Computed values

We ran LDA on MnFe2Pt4Ni5 (space group Pmm2) and found that its density of states within about 0.4 eV of the Fermi energy is 1.018 states/eV per atom, its electron spin polarization in an energy window around EF is -23.05 % and its highest spin magnetic moment among all atomic sites is 3.108 Bohr magnetons. We ran PBE on CoPtNi2Si4 (space group P21/m) (-0.8% (001) biaxial strain) and found that its density of states within about 0.4 eV of the Fermi energy is 0.309 states/eV per atom, its elastic strain energy is 1.619 meV per atom and its average of the two in-plane principal stresses (tension taken as positive) is -2.515 GPa. We ran PBE on HfNb2N3 (space group P2/m) (at a pressure of 5 GPa) and found that its density of states within about 0.4 eV of the Fermi energy is 0.408 states/eV per atom. When InGaBSb3 (space group Cm) (under uniaxial strain of +2% in the [010] direction, other dimensions fixed) is calculated with optB88-vdW, the density of states within about 0.4 eV of the Fermi energy is 0.109 states/eV per atom. We ran PBE on Cr2CN (space group P4/mmm) and found that its density of states within about 0.4 eV of the Fermi energy is 0.769 states/eV per atom, its Voigt–Reuss–Hill shear modulus is 144.8 GPa, its aggregate Young's modulus Y (VRH) is 364.4 GPa and its highest spin magnetic moment among all atomic sites is 1.832 Bohr magnetons. When BaScIr6Si4 (space group P6/mmm) is calculated with RPBE (remark: doubtful), the density of states within about 0.4 eV of the Fermi energy is 0.335 states/eV per atom. We ran revPBE on Sr3NbRu2O9 (space group Cmmm) and found that its density of states within about 0.4 eV of the Fermi energy is 0.353 states/eV per atom, its electron spin polarization in an energy window around EF is -40.93 % and its highest spin magnetic moment among all atomic sites is 1.023 Bohr magnetons. When RuCo3NiSi10 (space group Cm) is calculated with vdW-DF-cx, the density of states within about 0.4 eV of the Fermi energy is 0.351 states/eV per atom. We ran LDA on Hf3Zr2S5Te5 (space group P3m1) (remark: doubtful) and found that its density of states within about 0.4 eV of the Fermi energy is 0.234 states/eV per atom. When La2NiAl8 (space group P4/mmm) (+3.38% [001]/[110] shear strain) is calculated with revPBE, the density of states within about 0.4 eV of the Fermi energy is 0.394 states/eV per atom. We ran PBE on PtNi3PbSi (space group P3m1) (on the lattice of PtNi3GeSi) and found that its density of states within about 0.4 eV of the Fermi energy is 0.481 states/eV per atom. When Hf3NbO8 (space group I-42m) (uniaxial [001] strain of -1.5%) is calculated with r2SCAN (remark: doubtful: the average over energy may be far from the value at the Fermi level itself, and can even change the other way), the density of states within about 0.4 eV of the Fermi energy is 0.333 states/eV per atom. We ran PBEsol on PbGe3 (space group P3m1) (lattice fixed to that of SnGe3) and found that its density of states within about 0.4 eV of the Fermi energy is 0.191 states/eV per atom. We ran LAK on Hf6CN5 (space group P-3m1) and found that its density of states within about 0.4 eV of the Fermi energy is 0.265 states/eV per atom. When MoCrSb4 (space group P2/m) (-1.5% (001) biaxial strain) is calculated with r2SCAN, the density of states within about 0.4 eV of the Fermi energy is 0.405 states/eV per atom and the highest spin magnetic moment among all atomic sites is 3.009 Bohr magnetons. We ran PBE on NbSn3O8 (space group R-3m) (at 2.5 GPa) (remark: doubtful: the average over energy may be far from the value at the Fermi level itself, and can even change the other way) and found that its density of states within about 0.4 eV of the Fermi energy is 0.230 states/eV per atom. When monoclinic Cu6Sn5 (+1% (001) biaxial strain) is calculated with LDA, the density of states within about 0.4 eV of the Fermi energy is 0.334 states/eV per atom. We ran PBEsol on MnRu (space group Amm2) and found that its density of states within about 0.4 eV of the Fermi energy is 1.072 states/eV per atom. We ran r2SCAN on Zr2Si4CGe5 (space group P3m1) and found that its density of states within about 0.4 eV of the Fermi energy is 0.573 states/eV per atom. When Ti3Nb3Al2C4 (space group P-3m1) (+2% (0001) biaxial strain) is calculated with PBEsol, the density of states within about 0.4 eV of the Fermi energy is 0.330 states/eV per atom, the elastic strain energy is 12.83 meV per atom and the average of the two in-plane principal stresses (tension taken as positive) is 7.915 GPa. When Zr2CN (space group P4/mmm) is calculated with WC, the density of states within about 0.4 eV of the Fermi energy is 0.266 states/eV per atom. We ran PBEsol on HfTiOs2As2 (space group Amm2) (+1% (100) biaxial strain) (remark: doubtful: the average over energy may be far from the value at the Fermi level itself, and can even change the other way) and found that its density of states within about 0.4 eV of the Fermi energy is 0.583 states/eV per atom. When Ni3O4 (space group Fd-3m) (+1.2% [001]/[110] shear strain) is calculated with PBE, the density of states within about 0.4 eV of the Fermi energy is 0.619 states/eV per atom. We ran PBEsol on manganese telluride (space group Cmcm) and found that its density of states within about 0.4 eV of the Fermi energy is 0.646 states/eV per atom and its highest spin magnetic moment among all atomic sites is 3.644 Bohr magnetons. Measurements on MnTe (NiAs type, P63/mmc) find an ordered moment of 5 μB (for Mn). When NbZrTa2O8 (space group P-4m2) is calculated with r2SCAN (remark: doubtful), the density of states within about 0.4 eV of the Fermi energy is 0.676 states/eV per atom. When TiMo2NbS8 (space group P3m1) (+2% (0001) biaxial strain) is calculated with vdW-DF-C09, the density of states within about 0.4 eV of the Fermi energy is 0.303 states/eV per atom. We ran revPBE on TaNb2N3 (space group C2/m) (at a pressure of 2.5 GPa) and found that its density of states within about 0.4 eV of the Fermi energy is 0.415 states/eV per atom. When CoNi3Si8 (space group Cmmm) (under uniaxial strain of +4.5% in the [010] direction, other dimensions fixed) is calculated with PBEsol, the density of states within about 0.4 eV of the Fermi energy is 0.233 states/eV per atom and the uniaxial tensile stress (negative in compression) is 8.646 GPa. We ran LDA on PdAu4Cu3Sn4 (space group C2/m) (at a pressure of 1.5 GPa) and found that its density of states within about 0.4 eV of the Fermi energy is 0.313 states/eV per atom. We ran LDA on WMoTe4 (space group Pm) (+1% (001) biaxial strain) and found that its density of states within about 0.4 eV of the Fermi energy is 0.348 states/eV per atom. When Ge5C7 (space group P3m1) (-3% biaxial strain in the (0001) plane, other dimensions held) is calculated with r2SCAN+SOC, the density of states within about 0.4 eV of the Fermi energy is 0.138 states/eV per atom. When Ti8C5 (space group R-3m) (-2.4% (0001) biaxial strain) is calculated with RPBE, the density of states within about 0.4 eV of the Fermi energy is 0.508 states/eV per atom.